With r²SCAN, we obtain for an O atom (bonded to 1 In, 1 Ga and 1 Zn; 3.58 Å from the defect) at interstitial H (charge -1; as a hydroxyl; nearest metals Ga at 2.3 Å, In at 2.8 Å, In at 2.9 Å, In at 3.2 Å and In at 3.3 Å) in a-InGaZnO4 (remark: not checked against measurements; a learned potential made the glass; it may ionize in a larger cell; metals trap two of the electrons, and in HSE06 such forms are almost never as stable as charge +1; without the cell's charged background, about 0.2 eV higher per unit of positive charge; with the core hole its sign may differ) an O 1s binding energy shift without final-state effects, relative to the O average in the defect-free film of 0.09 eV and an O 1s binding energy shift without final-state effects, relative to the same atom in the absence of the defect of -0.01 eV. Calculations on Pt substituting for one Rh atom at a depth of 2.3 Å in Al/Rh-terminated RhAl(110) with rev-vdW-DF2 (remark: this method missed its lab check on pure metals) yield a substitutional formation energy E_form (Pt supplied by solid platinum, Rh removed to solid rhodium) of 0.07 eV and a segregation energy ΔE_seg referenced to a like site 4.3 Å beneath the surface (negative values favour this site) of -0.21 eV. With optB88-vdW//rev-vdW-DF2, we obtain for Ru(CO)2(ads) → Ru(CO)(ads) + CO(ads) on RuAl(100) with Al termination (remark: the same calculation in rev-vdW-DF2 missed its lab check) an energy barrier for the surface reaction from the adsorbed initial state of 1.98 eV. With LDA on PBEsol geometries, we obtain for vacancies created by randomly removing Zr atoms in tetragonal Al3Zr (zirconium trialuminide) [No. 139] (Strukturbericht D023, 5.8 defects/100 lattice sites = 23% of Zr sites) an electronic density of states at the Fermi energy, N(EF) of 0.34 states/(eV atom).